{"formula": "F4 Mn1 Sn1", "sg": "#5", "xc": "r2SCAN+U+rVV10", "Curie temperature (Tc) [K]": 21, "magnetic transition temperature from mean-field theory (MFT) [K]": 38, "Weiss temperature [K]": -41, "magnon band width [meV]": 4.1}